- second intermediate in the aqueous oxidation of the Si-Si bond of Si(OH)3-SiH2OH (a cluster model of silicon) by H2O2, 3 further explicit waters, etchant at 1 mol/L, multistep oxidation; at this point: adduct: ωB97M-V/SMD//B3LYP-D4 Wiberg bond index of the Si–Si bond to the leaving group 0.84, partial charge on the central Si from IAO population analysis 1.46 e, q_IAO(leaving Si) 0.77 e
- a-In-Ga-O (cation ratio In:Ga = 1:5), O atom (bonded to 1 In and 2 Ga at 1.81 to 2.12 Å), no defects, quench #7: HSE06 on r2SCAN geometries (remark: such values missed their lab check; a learned potential made the glass) ¹⁷O quadrupole coupling C_Q (eQV_zz/h) 5.35 MHz
- a-In-Zn-O (cation ratio In:Zn = 1:2), O atom (of a hydroxyl; neighbours Zn at 2.04 Å (which has 4 O), In at 2.16 Å (6 O), Zn at 2.20 Å (5 O); H at 0.974 Å; 0.97 Å from the defect) at interstitial H (charge +1; as a hydroxyl; nearest metals Zn at 2.4 Å, Zn at 2.5 Å, Zn at 2.5 Å, In at 2.6 Å and Zn at 2.6 Å), 1 eV broadening applied, energy calibrant: measured ZnO peak: r2SCAN with a full core hole (remark: not checked against measurements; a learned potential made the glass) oxygen K-edge photoabsorption cross section at peak 1 of 2 1.77 Mb, σ_abs at O K-edge peak 2 of 2 0.77 Mb
- α-quartz SiO2(10-10) with 7.6 vicinal silanols per nm², etch step (*O)2SiF2 + H2O(g) → (*O)SiF2(OH) + *OH (H2O breaking the Si-O back bond; once the site has reacted with 1 HF), 1.31 nm² cell: HSE06-D3(BJ)//r2SCAN+rVV10 with a CCSD(T) cluster correction (remark: r2SCAN+rVV10 missed its lab check on barriers; a higher saddle may lie on the way) forward barrier from the adsorbed state 1.50 eV, transition state energy E_TS referenced to the free reactants 0.83 eV, reverse activation barrier 1.16 eV
- monoclinic gallium oxide, complex formed by a substitutional Ti impurity at the Ga site and a substitutional Ca impurity at the Ga site, charge +1, spin 1/2, on the Ga site with 6 O at a mean 2.00 Å and the Ga site with 6 O at a mean 2.00 Å, about C1 symmetry, nucleus: Ti with 6 O at 1.81 to 2.11 Å, part of the defect, 5.12 Å from the atom with the most spin: r2SCAN on HSE06 geometries (remark: transition-metal guests' couplings missed their lab check; in a test radical the isotropic part was over 25% off the all-electron value) isotropic part of the ⁴⁷Ti hyperfine tensor 0.04 MHz, ⁴⁷Ti anisotropic hyperfine coupling b (A∥ = a + 2b) -0.02 MHz
- CH(SiI)CHCHCHCH ring adsorbed on Co/Si-terminated CoSi₂(110): rev-vdW-DF2 d(Si_ads–Co_surf), shortest 2.22 Å, nearest-neighbour distance from adsorbate Si to surface Si 2.36 Å, d(C_ads–Si_surf), shortest 1.98 Å, d(C_ads–Co_surf), shortest 2.10 Å, intra-adsorbate I–Si bond length 2.49 Å, intra-adsorbate Si–C bond length 1.90 Å
- O₃ on Rh(211) in the presence of preadsorbed acac (1.7 ligands/nm²), 1.78 nm² cell, acac: acetylacetonate: optB88-vdW//rev-vdW-DF2 (remark: the same calculation in rev-vdW-DF2 missed its lab check on clean surfaces; an adsorbed state may be short-lived; only a state on top of the layer, and a chemisorbed one may have been missed; it may split as it lands) surface binding energy of the adsorbate, E_b (negative if bound) -0.68 eV
- 4H-silicon carbide, complex formed by F at an interstitial site and a substitutional Al impurity at the Si site, Si_h site, net magnetic moment 0 μB at q = 0 and 1 μB at q = -1, not the lowest-energy form but a metastable one at q = 0: DD-r2SCAN (remark: a lower electronic state was found; one charge is never the lowest (negative U); one vibration describes it poorly; from an extrapolated curve; such barriers missed their lab check, and real ones can be far lower) classical electron trapping barrier from configuration-coordinate potential energy curves, defect charge 0 before capture 0.84 eV
- the gas-phase ligand exchange MoCl4 + GeH4 → MoHCl3 + GeH3Cl: transition-state theory with Eckart tunneling on PW6B95-D3(BJ)//ωB97X-D3(BJ) (remark: not checked against measurements) log10 k at 100 °C (high-pressure limit, k in cm³ molecule⁻¹ s⁻¹) -27.4, log10 k at 200 °C (high-pressure limit, k in cm³ molecule⁻¹ s⁻¹) -24.3, log10 k at 300 °C (high-pressure limit, k in cm³ molecule⁻¹ s⁻¹) -22.2, log10 k at 400 °C (high-pressure limit, k in cm³ molecule⁻¹ s⁻¹) -20.8
- Si pseudomorphically strained on Si₀.₇₅Ge₀.₂₅(001), Si atom (bonded to 1 H at 1.67 Å, 3 Si at 2.34 Å and 1 Ge at 2.59 Å; bonded to the added H; 7.8 Å into the Si0.75Ge0.25 from the other interface) at interstitial H (charge -1; 7.7 Å into the Si0.75Ge0.25 from the interface) in a stack: PBEsol ΔSCF on HSE06 geometries (remark: atoms' shifts narrowly missed their lab check; one small model of the interface; the frozen core made Si's shifts 12% too large in test molecules) shift in the silicon 2p core-electron binding energy from its mean inside the pristine Si₀.₇₅Ge₀.₂₅ -0.38 eV, initial-state component of the Si 2p binding-energy shift, referenced to the average peak position inside the pristine Si₀.₇₅Ge₀.₂₅ -0.42 eV, total Si 2p BE shift minus its initial-state part (ref. mean line inside defect-free Si₀.₇₅Ge₀.₂₅) 0.04 eV
- cod dissociation from adsorbed Pt(CH₃)(cod) on Pt(111), cod: 1,5-cyclooctadiene: RPBE//rev-vdW-DF2 (remark: this method puts whole depositions too far uphill) reaction energy at infinite separation of the adsorbed species 0.20 eV
- (O₂)_i in a-GaZnO (Ga:Zn = 1:5), mean of void-adjacent sites: HSE06 (relaxed in HSE06) + transition-state theory with r2SCAN prefactors (remark: a learned potential made the glass; not checked against measurements; it may sooner change its charge at most sites; a lower hop is often missed; one hop doesn't show how mobile it is) log10 of the per-second rate of O₂ relocation over the lowest barrier, 0 charge state, 100 °C -10.3, log10 of the per-second rate of O₂ relocation over the lowest barrier, 0 charge state, 250 °C -3.7, log10 of the per-second rate of O₂ relocation over the lowest barrier, 0 charge state, 400 °C -0.1
- AlFI2 adsorbed on Al-terminated Ni2Al3(10-11): rev-vdW-DF2 ΔZPE_ads 0.01 eV, q_ads (Bader) -1.20 e, adsorption-induced work function shift Δφ for a surface area of 1.21 nm² per adsorbate 0.75 eV, highest-frequency harmonic mode of the adsorbate 781 1/cm
- Zn-substituted GaAlAs₂ (P-4m2, 12.5% of the Al sublattice, dopant concentration 1.4×10²¹ cm⁻³), ordered alloy, periodic dopants in charge state q = 0, undoped lattice parameters from r2SCAN, w/o SOC: TASK on r2SCAN geometries (remark: not checked against measurements) free holes per dopant 1
- gallium arsenide, substitutional Cl impurity at the As site, total magnetic moment 0 μB for q = +2 and 1 μB for q = +1: DD-r2SCAN (remark: one charge is never the lowest (negative U); from an extrapolated curve; such barriers missed their lab check, and real ones can be far lower) classical electron trapping barrier from configuration-coordinate potential energy curves, defect charge +2 before capture 0.01 eV, hole capture barrier E_b (classical, CCD, initial charge state q = +1) 0.25 eV
- gaseous Al(MeCp)Me, name: methyl(methylcyclopentadienyl)aluminium: G0W0@ωB97X-D3(BJ)//ωB97X-D3(BJ) (remark: not checked against measurements) binding energy of occupied level 7 counted down from the HOMO, degenerate levels counted once 12.7 eV, binding energy of occupied level 8 counted down from the HOMO, degenerate levels counted once 13.0 eV, binding energy of occupied level 9 counted down from the HOMO, degenerate levels counted once 13.4 eV, binding energy of occupied level 10 counted down from the HOMO, degenerate levels counted once 13.7 eV, binding energy of occupied level 11 counted down from the HOMO, degenerate levels counted once 14.0 eV, binding energy of occupied level 12 counted down from the HOMO, degenerate levels counted once 14.8 eV
- Co substituted for one N atom 2.1 Å below the TiN(100) surface: rev-vdW-DF2 (remark: this method missed its lab check on pure metals; a lower state may have been missed; a lower magnetic state may have been missed; reference state: a lower magnetic state may have been missed) ΔE_seg (this site minus the equivalent site at 4.3 Å depth) -0.05 eV
- the reaction SiF2I* → SiFI* + F* on Si/Ti-terminated Ti5Si3(0001): rev-vdW-DF2 (remark: this method missed its lab check; the program warned about an electronic state; the barrier may be too low, as DFT didn't follow the whole path) forward activation barrier from the adsorbed reactant 0.50 eV
- aluminum nitride, complex formed by an Al monovacancy and a substitutional Si impurity at the Al site, spin-polarized, total moment 2 μB at charge state +2 and 3 μB at charge state +1, not the lowest-energy structure but a metastable one at charge state +2: HSE06 + one-dimensional multiphonon theory (remark: may be a broken-symmetry spin state; the spin is unsure; the pair isn't bound at some charges; the carrier changes its orbital on the way; such values missed their lab check badly, and real capture can be far faster) hole capture cross section by direct multiphonon emission at 300 K for the defect in charge state +1 2e-19 cm², hole capture cross section by direct multiphonon emission at 150 K for the defect in charge state +1 1.6e-20 cm², hole capture cross section by direct multiphonon emission at 450 K for the defect in charge state +1 7.8e-19 cm², hole capture coefficient C_p at 300 K by direct multiphonon capture, initial charge state +1 1.9e-12 cm³/s, thermal activation energy of σ_p near 300 K, hole capture by the defect in charge state +1 0.09 eV
- non-crystalline Si₄O₅N₂, reaction Si-O + HBr → Si-Br + H-O of one molecule with one Si-O bond, lowest located in a site search for this bond type: r2SCAN+rVV10 (remark: this method missed its lab check on reaction energies; a learned potential made the glass) ΔE_r with respect to the isolated gas molecule and the empty glass host (exothermic if < 0) -0.47 eV
- AlCl₃ + CH₃SH → Al(CH₃S)Cl₂ + HCl (gas-phase protonolysis): collision-limit rate theory on PBE0-D3(BJ)//ωB97X-D3(BJ) (remark: the same calculation in ωB97M-V missed its lab check on rates; no saddle was found, and the real rate may be far lower) log10 k_∞ at 100 °C (upper limit, k_∞ in cm³ molecule⁻¹ s⁻¹) -15.6, log10 k_∞ at 200 °C (upper limit, k_∞ in cm³ molecule⁻¹ s⁻¹) -14.4, log10 k_∞ at 300 °C (upper limit, k_∞ in cm³ molecule⁻¹ s⁻¹) -13.6, log10 k_∞ at 400 °C (upper limit, k_∞ in cm³ molecule⁻¹ s⁻¹) -13.0
- clean (001)-oriented C54 TiSi₂ surface, F atom (in CF; bonded to C) of reacted CF2 (split into CF (on Si and Ti) and F (on Ti)), surface coverage 0.64 nm⁻²: r2SCAN ΔSCF on r2SCAN+rVV10 geometries (remark: not checked against measurements; the thin slab distorts; the surface is metastable, as it has a lower form; other products may be lower) F 1s binding energy shift relative to F bonded to C in gas-phase CF₂ (work function of the adsorbate-free surface added) -6.27 eV, F 1s BE shift, initial-state part (adsorbate-free surface WF added, reference: F bonded to C in gas-phase CF₂) -2.56 eV, electronic relaxation part of the work-function-corrected fluorine 1s XPS shift vs. F attached to C in CF₂ vapour (Φ of the adsorbate-free surface added) -3.71 eV
- interstitial O near the interface of SiO2 on 4H-SiC(11-20), 1.0 Å into the amorphous SiO2 from interface 2, bonded to 2 Si at charge +2, bonded to 2 Si at charge -2: HSE06 hybrid DFT (remark: one site in one model; includes a wider rearrangement of the stack; the defect moves or rebonds away from this site; its depth differs with its charge; this method missed its lab check) spacing of the (q/q−1) and (q+1/q) charge transition levels, U_eff = ε(q/q−1) − ε(q+1/q), at q = +1 0.16 eV
- bare GaN (10-10) substrate, Al atom (bonded to 2 C, and to N of the surface) of intact adsorbed AlMe3, surface coverage 1.01 nm⁻²: r2SCAN ΔSCF on r2SCAN+rVV10 geometries (remark: not checked against measurements; partly dissociated, with a bond stretched by over 18%; at best metastable, as a reacted form is lower) Al 2p3/2 binding energy shift relative to Al bonded to 3 C in gas-phase trimethylaluminum -0.80 eV, initial-state Al 2p3/2 chemical shift relative to Al bonded to 3 C in gaseous trimethylaluminum (AlMe3) 0.83 eV, aluminum 2p3/2 core-level shift, final-state component, relative to Al bonded to 3 C in gaseous trimethylaluminum (TMA) -1.63 eV
- Ti-doped InGaZnO₄ (R3m, 25% of Zn sites substituted, 3.1×10²¹ cm⁻³), gallium and zinc occupying different crystal layers, neutral dopant superlattice, r2SCAN cell parameters of the undoped host, site symmetry m (C_s), SOC excluded: TASK on r2SCAN geometries (remark: not checked against measurements; another form is close in energy, and other methods may prefer it; dopant states pin the Fermi level, so the carrier count is an estimate; the valence band edge is ill-defined) mean energy of the fourth-lowest majority-spin Ti d level in the conduction band (above the valence band edge) 5.83 eV, bottom of the fourth-lowest majority-spin Ti d level in the conduction band (above the valence band edge) 5.20 eV, top of the fourth-lowest majority-spin Ti d level in the conduction band (above the valence band edge) 7.43 eV, filling of the fourth-lowest majority-spin Ti d level in the conduction band 0.0 %, share on Ti of the fourth-lowest majority-spin Ti d level in the conduction band 63 %
- clean GaP(110), reaction H2S(g) → SH* + H* (dissociative adsorption; SH goes to the Ga atom and H to the P atom) at two bonded surface atoms (bare Ga and bare P), 1.25 nm² cell: transition-state theory on RPBE//r2SCAN+rVV10 (remark: r2SCAN+rVV10 missed its lab check on barriers) log10 of the number of barrier crossings per second per free site from the gas at 1 Torr and 400 °C -1.4, log10 of the number of barrier crossings per second per free site from the gas at 1 Torr and 550 °C -0.7, log10 of the number of barrier crossings per second per free site from the gas at 1 Torr and 700 °C -0.2, log_10 k(400 °C) for barrier crossing by the adsorbed reactant (k in s⁻¹) 7.3, log_10 k(550 °C) for barrier crossing by the adsorbed reactant (k in s⁻¹) 8.4, log_10 k(700 °C) for barrier crossing by the adsorbed reactant (k in s⁻¹) 9.1
- alpha-Al2O3 (space group R-3c), C on O's site next to La on Al's site, charge -1, spin 1/2, about C1 symmetry, nucleus: O with 3 Al at 1.80 to 1.93 Å and 1 La at 2.19 Å, 4.26 Å from the atom with the most spin: HSE06 hybrid DFT atomic p spin population ρ_p (PAW sphere) 0.011 electrons
- Si2N2O (space group Cmc21), vanadium (V, which isn't a vacancy) on Si's site, in its lowest form at each charge: DD-r2SCAN (remark: the supercell may bias an open shell's anisotropy; not checked against measurements) dΔE_f/dε for (001) in-plane biaxial strain (positive in tension), q = -1, ε_F = 0 at the VBM -218 meV/%, formation energy strain slope, uniaxial tension ∥ [100], q = -1, E_F − E_VBM = 0 -123 meV/%
- IGZO (space group P2/m, No. 10), substitutional W impurity at the Ga site, Ga and Zn ordered in rows, charge +1, spin 1, about Cs symmetry, nucleus: Zn with 4 O at 1.95 to 2.03 Å, 3.24 Å from the atom with the most spin, mean of 2 alike: r2SCAN on HSE06 geometries (remark: the sign means little, as η is near 1) C_Q(⁶⁷Zn) 8.83 MHz
- fluorinated m-HfO₂(-111) slab with F coverage of 18.3 nm⁻², one impact of a neutral 75 eV Ar atom, incident along the normal, aimed at a point 0.1 Å from the middle of the widest gap between the top atoms, on a line that passes 1.73 Å from F 1.0 Å above the top and 1.85 Å from F 0.3 Å above the top, slab at 0 K, depths below the host's highest atom, negative above it: r2SCAN molecular dynamics (remark: one trajectory, not a mean) potential energy change ΔV at 25.5 fs along the trajectory 10.95 eV, potential energy change ΔV at 36.9 fs along the trajectory 16.86 eV, potential energy change ΔV at 44.3 fs along the trajectory 21.07 eV, potential energy change ΔV at 51.9 fs along the trajectory 24.39 eV, potential energy change ΔV at 65.8 fs along the trajectory 28.58 eV, potential energy change ΔV at 107.9 fs along the trajectory 32.15 eV
- interstitial H near the pseudomorphic In₀.₅Ga₀.₅As/InP(001) interface, 8.9 Å into the In₀.₅Ga₀.₅As layer from interface 1, coordination 1 As (q = +1) and 1 Ga (q = -1): HSE06 hybrid DFT (remark: one site in one model; one charge is only metastable; this method missed its lab check) vertical trap level above E_V of In₀.₅Ga₀.₅As, charge state 0 → +1 0.73 eV, reorganization energy in the final charge state, q = 0 → +1 0.36 eV, mass-weighted displacement ΔQ between charge states +1 and 0 3.1 amu^½ Å
- interstitial oxygen near the interface between amorphous HfO₂ and the underlying amorphous InGa₃Zn₂O₈, 0.1 Å into amorphous HfO₂ from interface 2, bonded to 1 Hf + 2 O at charge +2 and to 2 Hf + 1 In at charge -2: HISS (remark: one site in one model; not converged with the cell's size; the same calculation in HSE06 missed its lab check) thermodynamic charge-state transition energy (0/-2) measured from the valence band top of amorphous InGa₃Zn₂O₈ 2.41 eV